First-principles data

## Mg₂CdZn₃O₆ (P3m1)
PBEsol+D3 results
ΔHf: -1.9 eV per atom